First-principles data

compound; system; functional; remark; result
α-cristobalite SiO2(101) surface with 4.9 single silanol groups per nm²; "band of the rock of CH3 bonded to C (the 2nd highest in wavenumber of 4 such; 4 modes per cell) at the reacting site after the step O-H* + Mo(NtBu)2(NMe2)2 → O-Mo(NtBu)2(NMe2)* + HNMe2, simulation cell of 1.6 nm²"; r2SCAN+rVV10; "not checked against measurements; the product may have lower forms"; per-cell infrared absorption intensity for light polarized normal to the surface 22 km/mol
Si(111):H with one H on every atop site; "band of the Hf-N stretch of N bonded to two C and Hf (mixed with the rock of CH3 bonded to C; skeletal bend at N bonded to two C and Hf; 2 modes per cell) at the reacting site after the step Si-H* + Hf(NEtMe)4 → Si-Hf(NEtMe)3* + HNEtMe, simulation cell of 1.2 nm²"; DFT (PBEsol); "not checked against measurements; the product may have lower forms; rough, from few k-points"; absolute IR intensity A per cell (E ∥ surface, both directions summed) 79 km/mol
β-Si3N4(0001) with 6.0 NH2 and 6.0 NH per nm²; "band of the bend of NH bonded to two Si (mixed with the antisymmetric Si-N stretch of NH bonded to two Si; the higher in wavenumber of 2 such; 9 modes per cell), 1.5 nm² cell"; rev-vdW-DF2; not checked against measurements; per-cell infrared absorption intensity for light polarized normal to the surface 110 km/mol